PBE0-D3(BJ) on r2SCAN+rVV10 geometries run on amorphous SiO2 of ordinary density, built by bond switching, reaction Si-O + H2O → Si-OH + H-O of one molecule with one Si-O bond, at one 1.63 Å bond picked for a low transition state, with the attacked Si bonded to 4 O, and the leaving O to 2 Si at an angle of 130° to the bond (remark: the same calculation in r2SCAN+rVV10 missed its lab check on reaction energies; the glass is a bond-switching model) finished: E(product) − E(empty glass) − E(free molecule) = -0.38 eV
HSE06-D3(BJ)//r2SCAN+rVV10 run on Si0.5Ge0.5(100)(2×1) with one H per dimer atom, etch step (*Si)SiH3 + H(g) → *Si• + SiH4(g) (H• breaking the last Si-Si back bond; once the site has reacted with 2 H2), Si centre initially coordinated by H at 1.49, 1.49 and 1.49 Å and by Si at 2.35 Å, 1.22 nm² supercell (remark: not checked against measurements; one random arrangement of the alloy) finished: ΔE_rxn (separated reactants → separated products) = -1.17 eV, reaction energy from the separated reactants to the adsorbed products, before desorption = -1.54 eV, desorption energy (E_des) of the gas-phase product = 0.36 eV
RPBE//rev-vdW-DF2 run on reaction CH3CH2CHC* → CH3CHCHC* + H* on Si-terminated ZrSi2(021) (axes c < a < b) (remark: not checked against measurements) finished: ΔrE for separately adsorbed species = -0.14 eV
r2SCAN+rVV10//rev-vdW-DF2 run on splitting of adsorbed SiFI into adsorbed SiI and one fluorine adatom on the silicon-terminated (10-11) plane of hexagonal MoSi2 (remark: not checked against measurements; the surface itself rearranges) finished: ΔrE for separately adsorbed species = -0.12 eV
optB88-vdW//rev-vdW-DF2 run on the reaction Ta(NH3)Cl4* → Ta(NH2)Cl4* + H* on N-terminated ε-TaN(10-11) (remark: this method puts whole depositions too far uphill; a bond is so stretched that an adsorbate may be little more than its pieces) finished: ΔrE for separately adsorbed species = -1.00 eV
optB88-vdW//rev-vdW-DF2 run on C–C bond scission (C2* → 2 C*) on the Co–Si-terminated (100) surface of CoSi (remark: not checked against measurements; the surface itself rearranges) finished: ΔrE for separately adsorbed species = 1.04 eV
HSE06-D3(BJ)//r2SCAN+rVV10 run on amorphous Si3N4, surface groups: 4.3 NH2/nm² + 4.3 NH/nm², reaction Mo(PhEt)2 → Mo(PhEt)* + PhEt (Mo(PhEt)2 = bis(ethylbenzene)molybdenum) at a full inhibitor layer of acetylacetone (enol) (bound by Hacac + NH2* → C5H7O2* + NH3; 3.4 per nm²), less one molecule per cell,, 1.16 nm² supercell (remark: not checked against measurements; its edge-sharing tetrahedra may be unusually reactive; one patch of a glass that a learned potential made; the slab has a lower form) finished: ΔE_rxn (separated reactants → separated products) = 2.27 eV
optB88-vdW//rev-vdW-DF2 run on CF3C(O)2CC(CF3)O(ads) → CC(CF3)O(ads) + CF3C(O)O(ads) on Rh(211) (remark: not checked against measurements) finished: ΔrE for separately adsorbed species = -1.73 eV
RPBE//rev-vdW-DF2 run on MoF3* dissociation to MoF2* + F* at the (110) surface of molybdenum (remark: this method puts whole depositions too far uphill) finished: ΔrE for separately adsorbed species = -0.25 eV
r2SCAN+rVV10 run on bare (001) surface of monoclinic HfO2, etch step *OH + *OH → *O + H2O(g) (H2O forming from OH and a neighbouring OH; once the site has reacted with 2 HBr), 1.06 nm² surface cell (remark: not checked against measurements; the initial surface may have a lower form; the surface is metastable, as it has a lower form) finished: reaction energy with the separated products as the final state = 1.90 eV
r2SCAN+rVV10//rev-vdW-DF2 run on bimolecular surface reaction of AlH3Cl and WOCl3 adsorbates to WHOCl3 and AlH2Cl adsorbates on the (110) face of tungsten (remark: this method puts whole depositions too far uphill) finished: ΔrE for separately adsorbed species = 0.46 eV
rev-vdW-DF2 run on BN(C(CH3)(NCH3))(CH3)* + H* formation from BHN(C(CH3)(NCH3))(CH3)* on a (111)-oriented Ir surface (remark: not checked against measurements) finished: ΔrE for separately adsorbed species = -0.63 eV